Computed values

Mn₂La₂O₃Te₂ (Immm, No. 71)
functional: PBEsol
total magnetic moment per atom: 0.00 μ_B/atom

Mn₂BaP₂ (P3̄m1, No. 164)
functional: MVS
total magnetic moment per atom: 1.17 μ_B/atom